First-principles data

ωB97M-V/SMD//B3LYP-D4 with no outer waters gives [VO(SO<sub>4</sub>)(H<sub>2</sub>O)<sub>4</sub>]⁰(aq) (distorted octahedral, doublet, ligand bound by 1 sulfuryl O; ligand, in any protonation state: sulfate) an intrinsic atomic orbital charge on V of 1.43 e, an intrinsic atomic orbital charge on the SO4 ligand of -1.49 e, a mean intrinsic atomic orbital charge per water ligand of 0.14 e, an intrinsic atomic orbital charge on the oxo ligand of -0.50 e, an intrinsic atomic orbital charge on the most positive H of 0.449 e and a spin population on V of 1.13.